1. NbVB4 (Immm): PBEsol mean distance from V to its 12 nearest neighbours 2.361 Å
2. tantalum vanadium boride (TaVB$_4$) (Immm): PBE mean distance from V to its 12 nearest neighbours 2.379 Å